{"compound": "ordered Si₀.₇₅Ge₀.₂₅C", "space_group": "Cm, #8", "system": "Cm order with 38% unlike pairs", "method": "LDA", "remark": "doubtful: it includes the strain energy of another functional's geometry", "E − E(Cm order, 42% unlike pairs) [meV/atom]": -2.331}
{"compound": "Ca₂Cs₂H₂Cl₃F", "space_group": "C2/m, #12", "method": "GGA-PBEsol", "atomic volume [Å3/atom]": 25}